DFT results

| formula | space group | case | functional | remark | result |
|---|---|---|---|---|---|
| Ba3Ru2BiO9 | P-3m1, #164 | - | DFT-HSE06 | - | density of states within about 0.4 eV of the Fermi energy 0.443 states/eV per atom |
| Cd2Zn2Se3Te | C2, #5 | - | DFT-PBEsol | - | heat of formation -0.5 eV per atom |
| Sn6Se3S2 | C2/m, #12 | - | DFT-HSE06 | - | density of states within about 0.4 eV of the Fermi energy 0.260 states/eV per atom |
| YWN2 | Pnma | - | DFT-PBEsol | - | B_0 255 GPa |
| Co2Ni7 | P-31m, #162 | (11-20) facet, 4.2 Å film | DFT-HSE06 | doubtful: it includes the strain energy of another functional's geometry | surface energy per unit area 1.9 J/m^2 |
| FeCoPt4Ni2 | I4/mmm | - | EAM (force field) | - | single-crystal elastic constant C44 89.85 GPa; Poisson's ratio from the Hill-averaged bulk and shear moduli 0.379; v_L (polycrystal) 4.220 km s⁻¹; polycrystalline transverse sound velocity 1.861 km s⁻¹; Debye temperature from elastic constants 267.9 K |
| HgZn2S3 | R3, #146 | neutral Zn_Hg (site 1 of 2), 24-atom cell, from the pure elements | DFT-HSE06 | doubtful: it includes the strain energy of another functional's geometry | E_form -1.6 eV |
| YNiAl5 | P4/mmm, #123 | Sc_Y, 1 in 4 | TM | doubtful: it includes the strain energy of another functional's geometry | ΔE_sub -0.1 eV |
| Ti3RuCu2 | P4/mmm, #123 | neutral V_Ru, 24-atom cell | r2SCAN+D3(BJ) | doubtful | net spin magnetic moment per cell 7.305 Bohr magnetons |
| Lu3Ru2Ni | P4/mmm, #123 | - | PET-OMat-S (machine-learned potential) | - | Voigt–Reuss–Hill shear modulus 50.49 GPa; Hill Young's modulus E_H 131.9 GPa; single-crystal elastic constant C11 218.6 GPa; single-crystal elastic constant C12 62.43 GPa; single-crystal elastic constant C13 65.73 GPa; single-crystal elastic constant C33 198.3 GPa |
| Pd2Pt2Ni4SiGe3 | Pm, #6 | - | DFT-r2SCAN | - | mean separation ⟨d⟩ between germanium and its 9 closest neighbors 2.504 Å; mean separation ⟨d⟩ between silicon and its 9 closest neighbors 2.445 Å |
| Sr2In3 | C2/m | Cd substituting for In (9-fold site), 1 in 18 | DFT-HSE06 | doubtful: it includes the strain energy of another functional's geometry | ΔE_sub 0.3 eV |
| CaBiO2Br | P21/m, #11 | - | DFT-r2SCAN | - | calculated band-gap energy 3.7 eV |
| Sc6SiS5 | C2/m, #12 | (0 1 0) facet, 11.0 Å film | DFT-PBEsol | - | density of states within about 0.2 eV of the Fermi energy 0.551 states/eV per atom |
| Li4UO5 | I4/m | (110) surface, 4.7 Å film | DFT-HSE06 | - | valence band maximum below the vacuum level 6.2 eV |
| Fr2NaAsBr6 | Fm-3m, #225 | Ti_As, 1 in 4 | DFT-r2SCAN | doubtful: the run may have ended in a false, metastable or unconverged electronic or spin state | ΔE_sub -3.7 eV |
| Y2ZrZn3 | P-3m1 | - | DFT-r2SCAN | - | a-axis lattice constant 4.913 Å; length of lattice vector c 6.045 Å; ρ_calc 6.113 g/cm^3; mean nearest-neighbour distance 2.965 Å; minimum distance between any two atoms 2.943 Å |
| HfPo | P63/mmc | (11-20) surface, 5.6 Å film | WC | - | density of states within about 0.4 eV of the Fermi energy 0.711 states/eV per atom |
| Al2AsSb | Pmm2, #25 | neutral H_i, 48-atom cell | DFT-HSE06 | - | calculated max. energy gap near E_F 0.868 eV; calculated HOMO-LUMO gap 0.000 eV |
| MnAl | - | film with its surfaces parallel to the (100) planes, about 8 Å thick (on the ordered crystal's own axes), with In for the outermost Al | DFT-PBEsol | - | E_vac − E_F 4.5 eV |
| Zr5Cu3 | P4/mmm, #123 | - | DFT (LDA) | - | density of states within about 0.4 eV of the Fermi energy 0.861 states/eV per atom |
| Ta4Pd | P-1, #2 | - | EAM (force field) | - | B_0 176 GPa |
| Mg2VIn3S8 | R-3m | neutral V interstitial, 28-atom cell | DFT-r2SCAN | - | density of states within about 0.4 eV of the Fermi energy 0.171 states/eV per atom; spin polarization near the Fermi level 64.57 %; net spin magnetic moment per cell 7.004 Bohr magnetons; maximum local spin moment 2.302 Bohr magnetons |
| Sr2TeBr2 | R-3m | - | HSEsol+SOC | - | calculated minimum direct energy gap 3.614 eV |
| W5RuIr4 | P4/mmm, #123 | - | DFT-PBEsol | - | lowest optical-branch frequency at the BZ center (negative for an imaginary mode) 54.20 cm⁻¹ |
| TiCoAl | Cmcm | (001) surface, 6.0 Å film | mBEEF | - | E_vac − E_F 4.3 eV |
| NaTmS2 | R-3m, #166 | - | MACE-MPA-0 (machine-learned potential) | - | heat of formation -1.9 eV per atom |
| MgCd3Zn2S6 | - | (10-10) film, about 12 Å thick ({11-20} on the underlying hexagonal axes), with Se for the outermost S | DFT-PBEsol | - | electron affinity χ 4.0 eV |
| SrFe2NAs | Cmcm, #63 | - | PET-OMat-S (machine-learned potential) | - | V/N 15 Å³/atom |
| Pb4S3Se | P21/m | - | DFT-PBEsol | - | B_0 58 GPa |
| L12 MnNi3 | - | Be_Mn, 1 in 8 | PBEsol+DMFT | - | maximum long-time d-shell magnetic moment in the paramagnetic phase 3.465 Bohr magnetons; largest instantaneous d-shell moment m_inst 3.641 Bohr magnetons |
| ScRh6Ga5 | C2/m, #12 | Ge_Ga (site 3 of 3), 1 in 15 | DFT-HSE06 | - | density of states within about 0.4 eV of the Fermi energy 0.294 states/eV per atom |